Simulation summary

[PBEsol ΔSCF on r²SCAN+rVV10 geometries] amorphous SiO2 with 4.1 OH per nm², C atom (in C4H10OSi; bonded to 2 H and 2 C) of the adsorbed product of the step O-H* + O-Si(nPr)(OMe)2* → (O)2Si(nPr)(OMe)* + MeOH (earlier: Si(nPr)(OMe)3 binds at O-H and loses OMe as MeOH), coverage 0.69 per nm² (remark: not checked against measurements; one small patch, and a learned potential made the glass; the surface is metastable, as it has a lower form; the product may have lower forms): core-level C 1s binding-energy shift (relative to C bonded to 2 H and 2 C in gaseous Si(nPr)(OMe)3) = 0.21 eV
[PBEsol ΔSCF on r²SCAN+rVV10 geometries] bare, unpassivated NiSi(010) (space group No. 62, Pnma setting, b shortest), C atom (in C2H5Ga; bonded to 3 H and C) of reacted GaEt3 (split into C2H5Ga (on Ni) and 2 × C2H5 (on Si)), θ = 0.89 nm⁻² (remark: not checked against measurements; the thin slab distorts; the surface is metastable, as it has a lower form; other products may be lower): C 1s binding energy shift relative to C bonded to 3 H and C in gas-phase triethylgallium, after adding the work function of the adsorbate-free surface = -0.64 eV
[r²SCAN ΔSCF on r²SCAN+rVV10 geometries] clean NiAl(110) slab, C atom (bonded to O and Co, and to Ni of the surface; one of 2 alike) of intact adsorbed CoCp(CO)2, θ = 1.08 nm⁻² (remark: not checked against measurements): ΔBE(C 1s) vs. C bonded to O and Co in CpCo(CO)2(g), adsorbate-free work function added = -2.29 eV, initial-state part of the C 1s shift (relative to C bonded to O and Co in gaseous CoCp(CO)2, after adding the adsorbate-free surface's work function) = 0.78 eV, final-state (screening) part of the C 1s shift (relative to C bonded to O and Co in gaseous CoCp(CO)2, after adding the adsorbate-free surface's work function) = -3.07 eV
[HSE06 ΔSCF on r²SCAN+rVV10 geometries] clean α-Al₂O₃(0001), C atom (bonded to H, 2 C and N; one of 2 alike) of intact adsorbed SiH3(NiPr2), θ = 0.73 nm⁻² (remark: not checked against measurements; at best metastable, as a reacted form is lower): core-level C 1s binding-energy shift (relative to C bonded to H, N and 2 C in gaseous SiH3(NiPr2)) = -0.18 eV
[PBEsol ΔSCF on r²SCAN+rVV10 geometries] Si₃N₄(0001) (β phase, NH₂: 6.0 nm⁻², NH: 6.0 nm⁻²), C atom (in C8H8O2Ru; bonded to H, 2 C and Ru; C-C 1.42 to 1.43 Å, C-Ru 2.16 Å; one of 2 alike) of the adsorbed product of the step Ru(chd)(CO)3 → Ru(chd)(CO)2* + CO (chd = 1,3-cyclohexadiene), θ = 0.67 nm⁻² (remark: not checked against measurements; the product may have lower forms): core-level C 1s binding-energy shift (relative to C bonded to H, 2 C and Ru in gaseous Ru(chd)(CO)3, 1.43, 1.51 and 2.22 Å from its heavy neighbours) = -1.31 eV
[HSE06 ΔSCF on r²SCAN geometries] 4H-SiC (space group P6₃mc), B incorporated on the Si sublattice, 4H polytype, charge -1, on the Si site with 4 C at 1.89 to 1.90 Å, atom: C with 1 B at 1.78 Å and 3 Si at 1.88 Å, 1.8 Å from the defect (remark: such values missed their lab check): C 1s binding energy shift with respect to the corresponding site in the pristine bulk = -0.65 eV, C 1s core-level shift with respect to the site-averaged pristine bulk value = -0.68 eV
[r²SCAN ΔSCF on r²SCAN+rVV10 geometries] 0.25 ML O(hcp)/Ru(0001)-(2×2), C atom (bonded to 2 F and C, and to O of the surface) of intact adsorbed hexafluorobutadiene, θ = 0.99 nm⁻² (remark: not checked against measurements; at best metastable, as a reacted form is lower; a bond of the surface opens): C 1s core-electron binding energy shift (ΔCEBE) from C attached to 2 F and another C in an isolated C₄F₆ molecule, with the adsorbate-free slab's work function added = -0.95 eV, initial-state C 1s CLS vs C bonded to 2 F and C in C₄F₆(g), with the adsorbate-free surface work function Φ added = 1.04 eV, final-state effect on the carbon 1s core-level shift from carbon bonded to 2 F and another C in an isolated C₄F₆ molecule after vacuum-level alignment with the adsorbate-free surface's work function = -1.99 eV
[RPBE ΔSCF on r²SCAN+rVV10 geometries] uncovered (111) face of rhodium, C atom (bonded to 3 H and N; one of 6 alike) of intact adsorbed HfCp(NMe2)3, θ = 1.01 nm⁻² (remark: not checked against measurements): C 1s core-level shift relative to C bonded to 3 H and N in gas-phase HfCp(NMe2)3, with the work function of the adsorbate-free surface added = -0.31 eV
[HSE06 ΔSCF on r²SCAN+rVV10 geometries] (1̄11)-oriented monoclinic HfO₂ after surface hydroxylation (2.3 × 10¹⁴ terminal and 2.3 × 10¹⁴ bridging OH groups/cm²), C atom (in C5H7O2; bonded to 3 H and C; one of 2 alike) of reacted acetylacetone (enol) (split into C5H7O2 (on Hf) and H (on O)), θ = 0.76 nm⁻² (remark: not checked against measurements; other products may be lower): C 1s CLS (zero at C attached to 3 H and C in gas-phase acacH, with a heavy-atom bond length of 1.50 Å) = -0.52 eV
[r²SCAN ΔSCF on r²SCAN+rVV10 geometries] clean RuAl(110) slab, C atom (bonded to H, 2 C and Ni, and to Ru of the surface; one of 2 alike) of intact adsorbed NiCp2, θ = 1.00 nm⁻² (remark: not checked against measurements; partly dissociated, with a bond stretched by over 18%): ΔE_B(C 1s) relative to C bound to 4 H in CH₄(g), with the adsorbate-free work function φ added to the Fermi-referenced E_B = -1.87 eV, initial-state component of the C 1s XPS chemical shift with respect to C coordinated by 4 H in gaseous CH₄, after addition of the adsorbate-free substrate's work function = 2.20 eV, relaxation contribution to the C 1s chemical shift relative to C bonded to 4 H in the free CH₄ molecule, after addition of the adsorbate-free substrate's work function = -4.07 eV
[RPBE ΔSCF on r²SCAN+rVV10 geometries] bare Ir(111), C atom (in C9H17N2Zr; bonded to H, 2 C and Zr; one of 5 alike) of reacted ZrCp(NMe2)3 (split into C9H17N2Zr (on Ir) and C2H6N (on Ir)), coverage 0.98 per nm² (remark: not checked against measurements; other products may be lower; a charge-transfer final state, so the main line may lie higher): core-level C 1s binding-energy shift (relative to C bonded to H, 2 C and Zr in gaseous ZrCp(NMe2)3, after adding the adsorbate-free surface's work function) = 0.25 eV
[PBEsol ΔSCF on r²SCAN+rVV10 geometries] amorphous InGaZnO₄ with 6.9 OH groups/nm², C atom (in a molecule with no bond to the surface; bonded to 3 H and C; one of 2 alike) of intact adsorbed Ru(EtCp)2, θ = 0.86 nm⁻² (remark: not checked against measurements; one small patch, and a learned potential made the glass; the surface is metastable, as it has a lower form): core-level C 1s binding-energy shift (relative to C bonded to 3 H and C in gaseous Ru(EtCp)2) = -0.84 eV
[HSE06 ΔSCF on r²SCAN geometries] diamond cubic Si, C-As pair (C_Si–As_Si), charge -1, atom: C with 3 Si at 1.87 to 1.88 Å, part of the defect (remark: such values missed their lab check; one k-point can split like atoms by about 0.3 eV): C 1s XPS chemical shift vs. C on the Si site (q = 0) = -2.32 eV
[PBEsol ΔSCF on r²SCAN geometries] 2H-WS2 (space group P63/mmc), C on S's site next to a vacancy of S, 2H polytype, at the measured lattice, charge 0, atom: C with 3 W at 1.97 Å, part of the defect (remark: such values missed their lab check): C 1s XPS chemical shift vs. C on the S site (q = -2) = 1.92 eV
[r²SCAN ΔSCF on r²SCAN+rVV10 geometries] clean C54-TiSi₂(001) slab, C atom (bonded to H and 2 C; one of 5 alike) of intact adsorbed aniline, θ = 0.64 nm⁻² (remark: not checked against measurements; the thin slab distorts; the surface is metastable, as it has a lower form; a bond of the surface opens): C 1s binding energy shift vs. gaseous aniline (reference C bonded to H and 2 C, bond lengths to non-H atoms 1.39 and 1.40 Å) after adding the work function of the surface without the adsorbate = -1.34 eV, initial-state part of the C 1s shift (relative to C bonded to H and 2 C in gaseous aniline, 1.39 and 1.40 Å from its heavy neighbours, after adding the adsorbate-free surface's work function) = 1.26 eV, final-state (screening) part of the C 1s shift (relative to C bonded to H and 2 C in gaseous aniline, 1.39 and 1.40 Å from its heavy neighbours, after adding the adsorbate-free surface's work function) = -2.60 eV
[RPBE ΔSCF on r²SCAN+rVV10 geometries] (111) face of TiN with a full O adlayer, one-third H-capped, occupying the positions of the missing next N layer, C atom (in C5H9N2, which has no bond to the surface; bonded to 3 H and N; one of 2 alike) of reacted 1,3-dimethylimidazol-2-ylidene (turned into C5H9N2 (with H from the slab, with no bond to the surface)), θ = 1.08 nm⁻² (remark: not checked against measurements; an idealized termination; other products may be lower; the hole is probably overscreened in this small cell; a charge-transfer final state, so the main line may lie higher): core-level C 1s binding-energy shift (relative to C bonded to 3 H and N in gaseous IMe, after adding the adsorbate-free surface's work function) = -0.80 eV